Computed values

Within r2SCAN shifted to the HSE06 gap, GaV3O9 (C2/c) is found to have a refractive index extrapolated to infinite wavelength of 2.01, an ε_∞ of 4.04, a refractive index at a wavelength of 589 nm of 2.09, a long-wavelength Δn of 0.036, a birefringence (λ = 589 nm) of 0.033 and a V-number of 18.